{"formula": "Pb7SSe2Te4", "sg": "P1", "case": "neutral Pb vacancy (site 1 of 7), 28-atom cell, from the pure elements", "xc": "MACE-MPA-0 (machine-learned potential)", "formation energy [eV]": 1.31}
{"formula": "C3N", "sg": "Cmmm", "case": "neutral C vacancy (site 1 of 2), 32-atom cell, C-rich", "xc": "LDA", "remark": "doubtful: it includes the strain energy of another functional's geometry", "formation energy [eV]": 8.41}
{"formula": "NbCuSe2", "sg": "P6_3mc", "case": "neutral H interstitial defect, 32-atom cell, from the pure elements", "xc": "r2SCAN", "formation energy [eV]": 0.73}
{"formula": "Ca2AgO6At", "sg": "R3", "case": "neutral At on the Ag site, 40-atom cell, from the pure elements", "xc": "r2SCAN", "formation energy [eV]": -1.12}
{"formula": "MnS2O6F2", "sg": "P-3", "case": "neutral vacancy on the S sublattice, 33-atom cell, from the pure elements", "xc": "rVV10", "remark": "doubtful", "formation energy [eV]": 7.15}
{"formula": "Zr5AlSn3", "sg": "P6_3/mcm", "case": "neutral Sn self-interstitial, 36-atom cell, from the pure elements", "xc": "HSE06", "remark": "doubtful: it includes the strain energy of another functional's geometry", "formation energy [eV]": 3.63}
{"formula": "VTaO4", "sg": "P2/c", "case": "neutral vacancy on the vanadium sublattice, 24-atom cell, from the pure elements", "xc": "optB88-vdW", "remark": "doubtful: it includes the strain energy of another functional's geometry", "formation energy [eV]": 3.81}
{"formula": "Nb12Al3Sn", "sg": "Pmmm", "case": "neutral vacancy on the Nb sublattice (site 3 of 5), 32-atom cell, from the pure elements", "xc": "PET-OMat-S (machine-learned potential)", "formation energy [eV]": 2.43}